First-principles data

compound, space group, theory, result
KTh2Se6, Immm, r2SCAN+rVV10, elastic constant (C11) 105 GPa; elastic constant (C12) 25.1 GPa; elastic constant (C13) 25.6 GPa; elastic constant (C22) 134 GPa; elastic constant (C23) 22.5 GPa; elastic constant (C33) 48.7 GPa
Y-Pd-Al compound Y4PdAl, F-43m, r²SCAN, elastic constant (C11) 102 GPa; elastic constant (C12) 42.7 GPa; elastic constant (C44) 26.0 GPa
copper magnesium manganese sulfide (Cu2MgMnS4), I-42m, r²SCAN, elastic constant (C11) 83.1 GPa; elastic constant (C12) 66.9 GPa; elastic constant (C13) 62.6 GPa; elastic constant (C33) 85.8 GPa; elastic constant (C44) 25.9 GPa; elastic constant (C66) 29.3 GPa
Sr-Ir-Sn compound Sr3IrSn3, C2/m, r²SCAN, elastic constant (C46) 5.8 GPa
AgHgSI, Pmma, r2SCAN+rVV10, elastic constant (C11) 27.6 GPa; elastic constant (C12) 28.5 GPa; elastic constant (C13) 28.3 GPa; elastic constant (C22) 51.2 GPa; elastic constant (C23) 34.1 GPa; elastic constant (C33) 47.2 GPa
Sr-Ir-Ga compound Sr2Ir2Ga3, C2/m, r²SCAN, elastic constant (C11) 107 GPa; elastic constant (C12) 53.6 GPa; elastic constant (C13) 44.1 GPa; elastic constant (C22) 147 GPa; elastic constant (C23) 88.9 GPa; elastic constant (C33) 146 GPa
BaMgCuSn2, I-4m2, r²SCAN, elastic constant (C11) 86.5 GPa; elastic constant (C12) 26.6 GPa; elastic constant (C13) 31.6 GPa; elastic constant (C33) 83.4 GPa; elastic constant (C44) 30.8 GPa; elastic constant (C66) 26.8 GPa
Mn-Ni-Al compound Mn2NiAl3, P4/mmm, r²SCAN, elastic constant (C11) 188 GPa; elastic constant (C12) 54.0 GPa; elastic constant (C13) 80.6 GPa; elastic constant (C33) 132 GPa; elastic constant (C44) 128 GPa; elastic constant (C66) 92.2 GPa
manganese sulfide (Mn5S8), C2/m, r²SCAN, elastic constant (C44) 42.7 GPa; elastic constant (C55) 16.6 GPa; elastic constant (C66) 23.8 GPa; elastic constant (C15) -4.8 GPa; elastic constant (C25) 1.4 GPa; elastic constant (C35) -10.3 GPa
La4AgIn3, P4/mmm, r²SCAN, elastic constant (C11) 64.1 GPa; elastic constant (C12) 35.8 GPa; elastic constant (C13) 46.9 GPa; elastic constant (C33) 73.4 GPa; elastic constant (C44) 32.7 GPa; elastic constant (C66) 35.0 GPa
zirconium silver silicide (Zr4AgSi4), C2/m, r²SCAN, elastic constant (C46) 7.9 GPa
Y4CuS2, Cmcm, r²SCAN, elastic constant (C11) 129 GPa; elastic constant (C12) 62.3 GPa; elastic constant (C13) 35.3 GPa; elastic constant (C22) 122 GPa; elastic constant (C23) 48.7 GPa; elastic constant (C33) 140 GPa
La6Ir3Au2, C2/m, r²SCAN, elastic constant (C11) 87.6 GPa; elastic constant (C12) 37.8 GPa; elastic constant (C13) 35.5 GPa; elastic constant (C22) 88.8 GPa; elastic constant (C23) 36.0 GPa; elastic constant (C33) 62.6 GPa
C11H11BF2O3S, P-1, r2SCAN+rVV10, elastic constant (C11) 20.2 GPa; elastic constant (C12) 8.5 GPa; elastic constant (C13) 13.2 GPa; elastic constant (C22) 16.9 GPa; elastic constant (C23) 8.2 GPa; elastic constant (C33) 28.7 GPa
Mg3PN, Pnma, r²SCAN, elastic constant (C11) 186 GPa; elastic constant (C12) 51.6 GPa; elastic constant (C13) 35.4 GPa; elastic constant (C22) 186 GPa; elastic constant (C23) 58.1 GPa; elastic constant (C33) 202 GPa
calcium magnesium nitride (Ca7Mg2N6), C2/m, r²SCAN, elastic constant (C11) 112 GPa; elastic constant (C12) 60.9 GPa; elastic constant (C13) 54.1 GPa; elastic constant (C22) 142 GPa; elastic constant (C23) 63.7 GPa; elastic constant (C33) 132 GPa